Calculated properties

[DFT-HSE06] m-HfO₂, chromium on the hafnium site, charge -1, spin 3/2, about C1 symmetry, nucleus: O with 1 Cr at 2.09 Å and 3 Hf at 2.13 to 2.24 Å, 2.09 Å from the atom with the most spin: oxygen-17 hyperfine interaction tensor eigenvalue closest to zero = 1.45 MHz, ¹⁷O HFC principal value Aii (second largest in magnitude) = 1.63 MHz, ¹⁷O A-tensor eigenvalue of largest magnitude = 3.85 MHz, core spin-polarisation contribution to A_iso(¹⁷O) = -0.31 MHz
[DFT-HSE06] alpha-quartz SiO₂ (P3₂21), oxygen self-interstitial, charge -1, spin 1/2, about C1 symmetry, nucleus: O with 2 Si at 1.70 to 1.82 Å, part of the defect and with the most spin: oxygen-17 hyperfine interaction tensor eigenvalue closest to zero = 76.3 MHz, ¹⁷O HFC principal value Aii (second largest in magnitude) = 77.0 MHz, ¹⁷O A-tensor eigenvalue of largest magnitude = -199 MHz, core spin-polarisation contribution to A_iso(¹⁷O) = 78.9 MHz
[DFT-HSE06] corundum (Al₂O₃), nitrogen on the oxygen site, charge 0, spin 1/2, about C2 symmetry, nucleus: O with 4 Al at 1.85 to 1.98 Å, 2.73 Å from the atom with the most spin, mean of 2 alike: oxygen-17 hyperfine interaction tensor eigenvalue closest to zero = 0.22 MHz, ¹⁷O HFC principal value Aii (second largest in magnitude) = 0.23 MHz, ¹⁷O A-tensor eigenvalue of largest magnitude = -6.67 MHz, core spin-polarisation contribution to A_iso(¹⁷O) = 1.56 MHz